At the MACE-MPA-0 (machine-learned potential) level, InCdBi intermetallic [Pnma] shows a formation energy from the elements of 0.03 eV per atom.